Calculated properties

Task: estimate the HSE06 result for BaCaAg2Te2F2 (P4mm) (under 1 GPa).
Answer: theoretical smallest direct gap 2.267 eV

Q: What does r²SCAN give for MgCd4S5 (I-4m2) (remark: without LO-TO splitting)?
A: The highest zone-center phonon is 362 cm⁻¹.

Task: estimate the HISS result for MnHfBr6 (R-3).
Answer: largest spin moment on one atom 4.712 μB

Q: What does HSE06 give for Cs2Na2HgP2 (R-3m) (remark: without LO-TO splitting)?
A: The highest zone-center phonon is 338 cm⁻¹.

Task: estimate the PBEsol on HSE06 bands + spin-orbit coupling result for B3 BeTe (+2.4% biaxial strain parallel to (110)).
Answer: electron mobility at 300 K (mean over directions) 289.5 cm²/(V s), electron mobility at 300 K (in the strained plane, on average) 313.1 cm²/(V s), electron mobility at 300 K (normal to the strained plane) 242.2 cm²/(V s), hole mobility at 300 K (mean over directions) 570.7 cm²/(V s), hole mobility at 300 K (in the strained plane, on average) 378.5 cm²/(V s) and hole mobility at 300 K (normal to the strained plane) 955.1 cm²/(V s)
Measurements on unstrained BeTe (zincblende, F-43m) find a hole mobility of 20 cm²/(V s) (298 K).

Q: What does HSE06 give for calcite-type NaNO3?
A: The theoretical band gap is 5.14 eV.

Q: What does r²SCAN give for Cd3Zn2Se2Te3 (R3m) (-1.5% biaxial strain parallel to (0001))?
A: The theoretical smallest direct gap is 0.756 eV.

Task: estimate the r2SCAN+D4 result for InGa5PBi5 (Pmm2).
Answer: density of states within about 0.4 eV of the Fermi level 0.104 states/eV per atom

Task: estimate the r2SCAN+D3(BJ) result for Sn2ZrTiS4Se4 (C2/m) (remark: without LO-TO splitting).
Answer: highest zone-center phonon 327 cm⁻¹

Task: estimate the PBEsol+DMFT result for LiNbO2 (P63/mmc) (-1% biaxial strain in the (10-10) plane).
Answer: largest lasting moment of a d shell in the paramagnet 0.080 μB and largest instantaneous moment of a d shell 1.511 μB

Task: estimate the PET-MAD-S 1.6 (machine-learned potential) result for Au3Al (P4/mmm).
Answer: volume 16.9 Å³ per atom

Task: estimate the HSE06 result for Pb3Sn2SeTe4 (R-3m).
Answer: theoretical band gap 0.64 eV